First-principles data

tetragonal RuRb₂O₂Cl₄ in #139
functional: DFT (r2SCAN)
crystallographic density D_x: 3.171 g/cm³
average nearest-neighbor distance: 2.400 Å
cell parameter a: 7.165 Å
unit cell dimension c: 9.096 Å
mean Rb-site bond distance (CN = 12): 3.480 Å

Pb3Mg3Se5Te in P3m1
functional: DFT (r2SCAN)
crystallographic density D_x: 5.029 g/cm³
average nearest-neighbor distance: 2.721 Å
cell parameter a: 4.394 Å
unit cell dimension c: 24.03 Å
mean Pb-site bond distance (CN = 4): 2.978 Å

tetragonal GaAu₂Hf in #123
functional: DFT (r2SCAN)
crystallographic density D_x: 14.75 g/cm³
average nearest-neighbor distance: 2.852 Å
cell parameter a: 3.190 Å
unit cell dimension c: 7.103 Å
mean Ga-site bond distance (CN = 12): 2.951 Å

rhombohedral zinc hexafluorozirconate in #148
functional: DFT (r2SCAN)
crystallographic density D_x: 3.784 g/cm³
average nearest-neighbor distance: 2.016 Å
cell parameter a: 5.416 Å
unit cell dimension c: 14.02 Å
mean Zr-site bond distance (CN = 6): 2.016 Å

TaAl in Immm
functional: DFT (r2SCAN)
crystallographic density D_x: 9.990 g/cm³
average nearest-neighbor distance: 2.695 Å
cell parameter a: 2.878 Å
cell length b: 5.280 Å
unit cell dimension c: 9.099 Å
mean Al-site bond distance (CN = 8): 2.791 Å

Sn3Ge3Pb4 in R3m
functional: DFT (r2SCAN)
crystallographic density D_x: 6.878 g/cm³
average nearest-neighbor distance: 2.770 Å
cell parameter a: 4.539 Å
unit cell dimension c: 56.95 Å
mean Pb-site bond distance (CN = 4): 2.855 Å

monoclinic Pb₃SnO₈ in #6
functional: DFT (r2SCAN)
crystallographic density D_x: 9.324 g/cm³
average nearest-neighbor distance: 2.171 Å
cell parameter a: 5.569 Å
cell length b: 3.461 Å
unit cell dimension c: 8.024 Å
interaxial angle β in the conventional cell: 90.73 degrees

Ge2ScSbSe5 in R3m
functional: rVV10
crystallographic density D_x: 4.985 g/cm³
average nearest-neighbor distance: 2.711 Å
cell parameter a: 3.979 Å
unit cell dimension c: 51.52 Å
mean Sc-site bond distance (CN = 6): 2.765 Å

orthorhombic magnesium gallate in #63
functional: DFT (r2SCAN)
crystallographic density D_x: 5.766 g/cm³
average nearest-neighbor distance: 1.969 Å
cell parameter a: 2.874 Å
cell length b: 9.520 Å
unit cell dimension c: 9.589 Å
mean Ga-site bond distance (CN = 6): 1.998 Å
experiment: MgGa2O4 (spinel, Fd-3m): density = 5.298 g/cm³ (X-ray density)

cadmium silicon phosphide chalcopyrite
functional: DFT (r2SCAN)
crystallographic density D_x: 3.962 g/cm³
average nearest-neighbor distance: 2.332 Å
cell parameter a: 5.693 Å
unit cell dimension c: 10.47 Å
mean Cd–neighbor distance (4 nearest neighbors): 2.569 Å
experiment: density = 3.97 g/cm³ (298 K, pycnometry), a = 5.678 Å

ZnCd3SSe2Te in Amm2
functional: DFT (r2SCAN)
crystallographic density D_x: 5.373 g/cm³
average nearest-neighbor distance: 2.574 Å
cell parameter a: 4.259 Å
cell length b: 8.609 Å
unit cell dimension c: 12.14 Å
mean Cd–neighbor distance (4 nearest neighbors): 2.674 Å

trigonal In₃Rh₂ in #164
functional: DFT (r2SCAN)
crystallographic density D_x: 9.535 g/cm³
average nearest-neighbor distance: 2.723 Å
cell parameter a: 4.483 Å
unit cell dimension c: 5.505 Å
mean Rh-site bond distance (CN = 11): 2.848 Å

orthorhombic ordered Hg₀.₈Cd₀.₂Se₀.₄Te₀.₆ in #44
functional: DFT (r2SCAN)
crystallographic density D_x: 7.339 g/cm³
average nearest-neighbor distance: 2.761 Å
cell parameter a: 4.554 Å
cell length b: 4.556 Å
unit cell dimension c: 31.75 Å
mean Cd-site bond distance (CN = 4): 2.755 Å

orthorhombic CuNiPdHf in #47
functional: DFT (r2SCAN)
crystallographic density D_x: 11.84 g/cm³
average nearest-neighbor distance: 2.631 Å
cell parameter a: 3.635 Å
cell length b: 3.804 Å
unit cell dimension c: 4.129 Å
mean Pd-site bond distance (CN = 12): 2.730 Å

cubic InPd₂Mn in #225, (001) biaxial strain, ε = -0.75%
functional: DFT (r2SCAN)
crystallographic density D_x: 9.813 g/cm³
average nearest-neighbor distance: 2.760 Å
shortest Pd–neighbor distance in the first coordination shell: 2.760 Å
longest Pd bond length in the first coordination shell: 2.760 Å
strain along the (001) plane normal: 1.419 %

AgMn2GaSe4 in I-42m
functional: DFT (r2SCAN)
remark: not the ground state
crystallographic density D_x: 4.972 g/cm³
average nearest-neighbor distance: 2.480 Å
cell parameter a: 5.973 Å
unit cell dimension c: 11.30 Å
mean Mn-site bond distance (CN = 4): 2.546 Å